DFT results

- intermetallic Au4AgCu2Sn5 (space group P3m1), neutral Ag antisite on the Sn site (AgSn) (site 5 of 5), periodic cell with 36 atoms: mBEEF DOS within ~0.4 eV of EF 0.360 states/eV per atom
- Sr2Cu4Ga3Sn (space group P-4m2), neutral Cu vacancy (site 3 of 3), 30-atom cell: r²SCAN DOS within ~0.4 eV of EF 0.439 states/eV per atom
- nickel indium tin selenide (Ni3InSnSe2) (space group R-3m), neutral Se vacancy (VSe), periodic cell with 28 atoms: r²SCAN DOS within ~0.4 eV of EF 0.555 states/eV per atom
- intermetallic Y2RhAl8 (space group P4/mmm): r²SCAN DOS within ~0.4 eV of EF 0.288 states/eV per atom